First-principles data

Within DFT-HSE06, MoGeO₂ (R3̄m) (uniaxial strain ∥ [112̄0]: -2%) (remark: without LO-TO splitting) is found to have an ω_max(Γ) of 596 cm⁻¹. Na2HfTeO6 (R-3) was studied in CAM-B3LYP+SOC (remark: without LO-TO splitting), where its ω_max(Γ) equals 894 cm⁻¹. Within DFT-r2SCAN, Mg₂SiSe₄ (Fd3̄m) (at 1.5 GPa) (remark: without LO-TO splitting) is found to have an ω_max(Γ) of 406 cm⁻¹. Ca₄PCl₅ (C2/m) (using the Ca₄PBr₅ cell parameters) was studied in DFT-PBEsol (remark: without LO-TO splitting), where its ω_max(Γ) equals 276 cm⁻¹.